DFT results

crystal  symmetry  functional  V/N [Å³/atom]
CdBe$_2$O$_3$  R$\bar{3}$c  r2SCAN  12.0
Ti$_4$Nb$_2$N$_7$  P$\bar{4}$m2  r2SCAN  9.9
HgGa$_6$SiAs$_8$  F$\bar{4}$3m  r2SCAN+rVV10  23.1
Ni$_2$Pd$_5$Sn  P4/mmm  r2SCAN  14.5
HfTaMoSe6  C2  r2SCAN+rVV10  23.2
Ba$_2$HfO$_4$  I4/mmm  r2SCAN  16.7
NdFeTe$_3$  Cmcm  r2SCAN+rVV10  32.1
FeScAlCrTe6  P-1  r2SCAN+rVV10  29.1